DFT results

r2SCAN+rVV10 gives a C atom (in C4F5; bonded to F and 2 C, and to N of the surface) of reacted octafluorocyclobutane (split into C4F5 (on N and Si) and 3 × F (on Si)) on bare β-Si3N4(0001) (coverage 0.67 per nm²) (remark: the surface is metastable, as it has a lower form; other products may be lower) an interatomic distance between bonded C and F atoms of 1.36 Å, a shortest C–C bond of 1.54 Å, a longest C–C bond of 1.59 Å, a C–N bond length to the surface of 1.43 Å and a perpendicular height above the outermost heavy atom of the adsorbate-free substrate of 1.1 Å.
r2SCAN+rVV10 gives a C atom (bonded to 2 F, and to O of the surface) of intact adsorbed CF2 on hydroxylated MgO(111) (13.1 bridging OH/nm²) (θ = 1.09 nm⁻²) (remark: at best metastable, as a reacted form is lower) an interatomic distance between bonded C and F atoms of 1.42 Å, a C–O bond length to the surface of 1.49 Å and a perpendicular height above the outermost heavy atom of the adsorbate-free substrate of 1.6 Å.